Calculated properties

transition-state theory on r2SCAN+rVV10 run on hydroxylated hexagonal La2O3(0001), with 10.0 OH per nm², reaction Ru(tmm)(CO)3 → Ru(tmm)(CO)2* + CO (Ru(tmm)(CO)3 = tricarbonyl(trimethylenemethane)ruthenium), 1.20 nm² cell, gas at 10 Pa (remark: this method missed its lab check on sticking probabilities; a lower path may exist; includes a rearrangement of the surface; other bonds change too; the slab has a lower form; the surface has many forms, and lower ones may exist; with estimated vibrations) finished: log10(r_net / s⁻¹) per site at 150 °C, competing reactions neglected = -11.5, log10(r_net / s⁻¹) per site at 250 °C, competing reactions neglected = -9.6, log10(r_net / s⁻¹) per site at 350 °C, competing reactions neglected = -8.3, log10(r_net / s⁻¹) per site at 450 °C, competing reactions neglected = -7.3
transition-state theory on r2SCAN+rVV10 run on Ru(0001) (clean surface), reaction AlEt3 → AlEt2* + Et* (AlEt3 = triethylaluminium) at a full inhibitor layer of butanethiol (bound by BuSH → C4H9S* + ½ H2; 5.7 per nm²), less one molecule per cell,, in-plane cell area 1.57 nm², pressure of the gas 10 Pa (remark: not checked against measurements; from a constrained structure, not a true saddle; the product can fall back, so it assumes a further step that takes 1 s; the top may be a constrained point on the way into the layer; with estimated vibrations) finished: log10(r_net / s⁻¹) per site at 150 °C, competing reactions neglected = -7.2, log10(r_net / s⁻¹) per site at 250 °C, competing reactions neglected = -8.9, log10(r_net / s⁻¹) per site at 350 °C, competing reactions neglected = -10.0
transition-state theory on rev-vdW-DF2//r2SCAN+rVV10 run on Cu(111) (clean surface), reaction Ru(PhEt)(Et-chd) → C16H21Ru* + H* (by C-H scission; Ru(PhEt)(Et-chd) = (1-ethyl-1,4-cyclohexadiene)(ethylbenzene)ruthenium), in-plane cell area 1.48 nm², pressure of the gas 10 Pa (remark: this method missed its lab check on sticking probabilities; a lower path may exist; with estimated vibrations) finished: base-10 logarithm of the unimolecular rate constant from the adsorbed state in s⁻¹ at 250 °C = 1.1
optB88-vdW//r2SCAN+rVV10 run on W(110) (clean surface), reaction [C4H9S]* + WCl5 → Cl* + [C4H9S]WCl4 at a full inhibitor layer of butanethiol (bound by BuSH → C4H9S* + ½ H2; 6.1 per nm²), lateral cell area: 1.48 nm² (remark: not checked against measurements; a higher saddle may lie on the way; an inhibitor lifts off the surface, over an unknown barrier; includes a rearrangement of the surface; the top may be a constrained point on the way into the layer) finished: apparent activation energy relative to the separated reactants = 1.46 eV
transition-state theory on optB88-vdW//r2SCAN+rVV10 run on amorphous SiO2 with 4.1 OH per 100 Å² of surface, reaction O-[C3H9Si]* + Ir(MeCp)(chd) → O-Ir(chd)* + [C3H9Si]MeCp (Ir(MeCp)(chd) = (1,3-cyclohexadiene)(methylcyclopentadienyl)iridium) at a full inhibitor layer of (dimethylamino)trimethylsilane (bound by SiMe3(NMe2) + H* → SiC3H9* + C2H7N; 2.8 per nm²), less one molecule per cell,, in-plane cell area 1.45 nm², pressure of the gas 10 Pa (remark: not checked against measurements; from a constrained structure, not a true saddle; one patch of a glass that a learned potential made; the slab has a lower form; with estimated vibrations) finished: base-10 logarithm of the unimolecular rate constant from the adsorbed state in s⁻¹ at 250 °C = -19.6
rev-vdW-DF2//r2SCAN+rVV10 run on clean (100)-oriented TiN surface, reaction Ru(tmm)(CO)3 → Ru(tmm)(CO)2* + CO* (Ru(tmm)(CO)3 = tricarbonyl(trimethylenemethane)ruthenium) at a full inhibitor layer of diethyl sulfide (bound by Et2S → C2H5S* + C2H5*; 2.2 per nm²), less one molecule per cell,, lateral cell area: 1.78 nm² (remark: not checked against measurements) finished: reaction energy with the products still adsorbed, referenced to the separated reactants = -0.69 eV
transition-state theory on r2SCAN+rVV10 run on clean (110)-oriented NiAl surface, reaction Ru(EtCp)2 → C14H17Ru* + H* (by C-H scission; Ru(EtCp)2 = bis(ethylcyclopentadienyl)ruthenium) at a full inhibitor layer of aniline (bound by aniline → C6H6N* + ½ H2; 4.3 per nm²), less one molecule per cell,, in-plane cell area 0.92 nm², pressure of the gas 10 Pa (remark: not checked against measurements; assumes that the H is carried off; crowded by its periodic images; with estimated vibrations) finished: log10(r_net / s⁻¹) per site at 150 °C, competing reactions neglected = -13.0, log10(r_net / s⁻¹) per site at 250 °C, competing reactions neglected = -10.6, log10(r_net / s⁻¹) per site at 350 °C, competing reactions neglected = -8.9
transition-state theory on optB88-vdW//r2SCAN+rVV10 run on amorphous HfO2 with 6.7 OH per 100 Å² of surface, reaction O-H* + Hf(NMe2)4 → O-Hf(NMe2)3* + HNMe2 (Hf(NMe2)4 = tetrakis(dimethylamido)hafnium) at a full inhibitor layer of benzotriazole (bound by benzotriazole + OH* → C6H4N3* + H2O; 4.2 per nm²), in-plane cell area 1.19 nm², pressure of the gas 10 Pa (remark: not checked against measurements; a higher saddle may lie on the way; a surface atom is drawn up, over an unknown barrier; an unconfirmed saddle; one patch of a glass that a learned potential made; with estimated vibrations) finished: base-10 logarithm of the unimolecular rate constant from the adsorbed state in s⁻¹ at 250 °C = -20.9
ωB97M-V//r2SCAN+rVV10 run on monoclinic ZrO2(-111), hydroxylated (4.5 bridging OH per nm²), reaction O-H* + Ru(EtCp)(dmpd) → O-Ru(EtCp)* + Hdmpd (Ru(EtCp)(dmpd) = (2,4-dimethylpentadienyl)(ethylcyclopentadienyl)ruthenium), lateral cell area: 1.33 nm² (remark: not checked against measurements) finished: reaction energy with the products still adsorbed, referenced to the separated reactants = -0.30 eV, reaction energy from the separated reactants to the separated products = 0.41 eV, desorption energy of the gaseous by-product = 0.71 eV
transition-state theory on r2SCAN+rVV10 run on Si(110), with one H on each top Si atom, reaction Si-H* + Hf(MeCp)2Me(OMe) → Si-Hf(MeCp)2Me* + MeOH (Hf(MeCp)2Me(OMe) = methoxo(methyl)bis(methylcyclopentadienyl)hafnium), 1.25 nm² cell, gas at 10 Pa (remark: this method missed its lab check on sticking probabilities; a lower path may exist; the saddle may be that of another motion; with estimated vibrations) finished: log10 of the pre-exponential factor for the reaction from the adsorbed state in s⁻¹ at 250 °C = 11.8, base-10 logarithm of the unimolecular rate constant from the adsorbed state in s⁻¹ at 250 °C = -10.6
transition-state theory on rev-vdW-DF2//r2SCAN+rVV10 run on AlN(0001), with NH2 on three in four of the top Al atoms and NH3 on the rest, carrying the product of Mo(PhEt)2 → Mo(PhEt)* + PhEt, reaction Mo(PhEt)* + H2 → MoH(PhEt·H)*, in-plane cell area 1.00 nm², pressure of the gas 10 Pa (remark: not checked against measurements; a higher saddle may lie on the way; a lower path may exist; its electronic state is in doubt; the adsorbed and transition states count from slightly different forms of the surface; the polar slab has an unscreened field; the precursor's own reaction is doubtful; the reference surface relaxed to a lower form; with estimated vibrations) finished: base-10 logarithm of the unimolecular rate constant from the adsorbed state in s⁻¹ at 250 °C = 2.7
transition-state theory on r2SCAN+rVV10 run on Ru(cymene)(chd)-dosed a-TiO2, 4.1 OH/nm², i.e. O-H* + Ru(cymene)(chd) → O-Ru(cymene)(chd·H)*, reaction Ru(cymene)(chd·H)* + H2 → Ru(chd·H)(H2)* + cymene (with the co-reactant's H-H bond parted), in-plane cell area 1.46 nm², pressure of the gas 10 Pa (remark: not checked against measurements; a lower path may exist; an approximate top, which may be no true saddle; one patch of a glass that a learned potential made; with estimated vibrations) finished: log10(r_net / s⁻¹) per site at 150 °C, competing reactions neglected = -16.3, log10(r_net / s⁻¹) per site at 250 °C, competing reactions neglected = -12.6, log10(r_net / s⁻¹) per site at 350 °C, competing reactions neglected = -10.0, log10(r_net / s⁻¹) per site at 450 °C, competing reactions neglected = -8.1
HSE06-D3(BJ)//r2SCAN+rVV10 run on amorphous Al2O3 with 7.2 OH per 100 Å² of surface, Mo(CO)6 adsorbed on a full inhibitor layer of octylphosphonic acid (bound by OctPO3H2 → OctPO3H2*; 4.5 per nm²), lateral cell area: 1.11 nm² (remark: not checked against measurements; one patch of a glass that a learned potential made; the reference layer relaxed to a lower form; the slab has a lower form) finished: molecular adsorption energy (negative if bound) = -0.54 eV
r2SCAN+rVV10 run on OH-terminated wz-CoO(0001), 5.7 bridge-bonded OH per nm², a model for cobalt's native oxide, tetrakis(dimethylamido)hafnium adsorbed on a full inhibitor layer of butylphosphonic acid (bound by BuPO3H2 → PC4H10O3* + H*; 2.8 per nm²), lateral cell area: 1.40 nm² finished: closest H···H contact between the adsorbed molecule and the inhibitor layer = 2.09 Å, height of the precursor Hf atom above the topmost heavy atom of the undisturbed layer = 0.0 Å, net Bader charge on the adsorbed molecule = 0.03 e
transition-state theory on r2SCAN+rVV10 run on bare Si-Co-Si-terminated CoSi2(111) surface, reaction Hf(NMe2)4 → Hf(NMe2)3* + NMe2* (Hf(NMe2)4 = tetrakis(dimethylamido)hafnium) at a full inhibitor layer of (dimethylamino)trimethylsilane (bound by SiMe3(NMe2) → SiC5H14N* + H*; 2.7 per nm²), in-plane cell area 1.10 nm², pressure of the gas 10 Pa (remark: not checked against measurements; a surface atom is drawn up, over an unknown barrier; from a constrained structure, not a true saddle; with estimated vibrations) finished: activation energy for reaction out of the adsorbed state from the Arrhenius equation at 250 °C = 3.93 eV, log10 of the pre-exponential factor for the reaction from the adsorbed state in s⁻¹ at 250 °C = 7.4, base-10 logarithm of the unimolecular rate constant from the adsorbed state in s⁻¹ at 250 °C = -30.5, log10 of the reactive sticking coefficient at 250 °C = -43.4
transition-state theory on r2SCAN+rVV10 run on Mo(110), with half a layer of O in threefold hollows (2×1), reaction HfCp(NMe2)3 → Hf(NMe2)3* + C5H5* (HfCp(NMe2)3 = (cyclopentadienyl)tris(dimethylamido)hafnium), 1.12 nm² cell, gas at 10 Pa (remark: this method missed its lab check on sticking probabilities; a higher saddle may lie on the way; crowded by its periodic images; the saddle may be that of another motion; with estimated vibrations) finished: log10 of the pre-exponential factor for the reaction from the adsorbed state in s⁻¹ at 250 °C = 14.7, base-10 logarithm of the unimolecular rate constant from the adsorbed state in s⁻¹ at 250 °C = 2.9